DFT results

[HSE06] Li4Ca3Si2N6 [C2/m], neutral Li vacancy, 30-atom cell: calculated largest energy gap near the Fermi level = 3.289 eV, calculated gap between the highest occupied and lowest unoccupied levels = 0.000 eV, total spin magnetic moment of the cell = 1 μ_B, largest atomic spin magnetic moment = 0.115 μ_B
[WC] Sc2Pd9Te [P4/mmm, no. 123]: density of electronic states g(E) within roughly 0.4 eV on either side of the Fermi level = 0.650 states/eV per atom
[HSE06] SrMgLaIn [F-43m] (remark: doubtful: it includes the strain energy of another functional's geometry): formation energy per atom = -0.35 eV/atom
[PBEsol] MnFe2MgN [P4/mmm, no. 123]: atomic volume = 10.6 Å^3/atom